We ran r²SCAN on Pd substituting for Ni (site 2 of 3) in FeNiB in Amm2 (1 in 8) (remark: doubtful: it includes the strain energy of another functional's geometry) and found that its substitution energy is 0.84 eV. When the Sn3CuAu2(11-20) surface in R-3c, no. 167 (3.7 Å thick) is calculated with PBE, the work function is 4.15 eV. We ran PBEsol on B6PN5 in P31m, no. 157 and found that its hole mass (harmonic mean over directions) is 0.663 m_e, its shear modulus (Hill average) is 301.1 GPa, its Young's modulus (Hill average) is 687.2 GPa, its highest zone-centre vibration of the computed cell is 1064 cm⁻¹, its energy of mixing from BN and BP in the P63mc structure is 313.4 meV/atom and its Poisson's ratio (Hill average) is 0.141. We ran r²SCAN on the VTa2C3(0 0 1) surface in Immm, no. 71 (4.7 Å thick) (remark: doubtful: it includes the strain energy of another functional's geometry) and found that its surface energy is 3.75 J/m2.